Simulation summary

According to r2SCAN, 119Sn Mössbauer spectroscopy of Zn3Sn2O7 (Cmc2_1, orthorhombic) has a Sn isomer shift δ (vs. CaSnO3 or SnO2) of 0.14 mm/s, a Sn quadrupole splitting of -0.59 mm/s, an electric field gradient Vzz at Sn of 6.54 ×10²¹ V/m² and an EFG asymmetry parameter η at the Sn site of 0.74. According to r2SCAN, 119Sn Mössbauer spectroscopy of Mg2In8Sn (C2/m, monoclinic) has a Sn isomer shift δ (vs. CaSnO3 or SnO2) of 2.46 mm/s, a Sn quadrupole splitting of -0.40 mm/s, an electric field gradient Vzz at Sn of 4.68 ×10²¹ V/m² and an EFG asymmetry parameter η at the Sn site of 0.34. According to r2SCAN, 119Sn Mössbauer spectroscopy of Cu3Au-type Pt3Sn has a Sn isomer shift δ (vs. CaSnO3 or SnO2) of 1.40 mm/s and a Sn quadrupole splitting of 0.00 mm/s. According to r2SCAN, 119Sn Mössbauer spectroscopy of Au7In2SnSb2 (C2/m, monoclinic) has a Sn isomer shift δ (vs. CaSnO3 or SnO2) of 2.36 mm/s, a Sn quadrupole splitting of 1.20 mm/s, an electric field gradient Vzz at Sn of -14.1 ×10²¹ V/m² and an EFG asymmetry parameter η at the Sn site of 0.42.